slab model of the orthorhombic Pca21 ZrO$_{2}$ (111) surface (free-standing, 6 cation layers), polar axis: c, cell: 1×2 (92 Å²), adsorbates per cell: 2 OH⁻ on the positive face and 2 H⁺ on the negative, doping per cell: 1 Si_Zr, dopant position: outermost cation layer of the positive face by PBEsol on r²SCAN+rVV10 geometries (remark: the same calculation in r2SCAN+rVV10 missed its lab check; includes a lasting rearrangement of the host) -> segregation energy from the film's middle (negative if favorable) -1.649 eV per Si
substrate-free (0001) slab of 6 cation planes cut from hexagonal La$_{2}$O$_{3}$ (space group P-3m1), indexed on a 3.9 × 3.9 × 6.1 Å cell, 2×2 cell, bare, doped with 1 Si for La and 1 N for O per 53 Å² cell, dopants in the outermost cation layer by r²SCAN on r²SCAN+rVV10 geometries (remark: the same calculation in r2SCAN+rVV10 missed its lab check; includes a lasting rearrangement of the host) -> segregation energy from the film's middle (negative if favorable) -1.641 eV per Si